Computed values

1. orthorhombic Sc2Ga3AlN6 (space group Cmmm): HSE06 calculated direct band gap 2.197 eV